PBEsol on HSE06 geometries gives C on Si's site (charge 0; 5.8 Å into the 4H-SiC from the interface at the Si face (0001) of 4H-SiC; nearest its centre are C at 0.0 Å, C at 1.6 Å and C at 1.7 Å) in a stack of SiO2/4H-SiC structure with polar interfaces (remark: atoms' shifts narrowly missed their lab check; one small model of the interface) an initial-state C 1s BE with the defect minus that without it, for one atom 1.6 Å from the defect center of 0.71 eV, a mean initial-state C 1s core-electron binding energy shift (ΔCEBE) induced by the defect on 3 atoms lying 1.7 Å from its centre of 0.74 eV, an initial-state Si 2p BE with the defect minus that without it, for one atom 2.8 Å from the defect center of -0.04 eV, a defect-induced initial-state Si 2p binding-energy shift averaged over 8 atoms 3.0 Å from the defect center (lower-valued of 2 site types at that distance) of 0.01 eV, an initial-state ΔBE(Si 2p) due to the defect (single atom, higher ΔBE of 2 site types 3.0 Å from defect center) of 0.05 eV and a mean initial-state Si 2p core-electron binding energy shift (ΔCEBE) induced by the defect on 2 atoms lying 3.1 Å from its centre of 0.07 eV.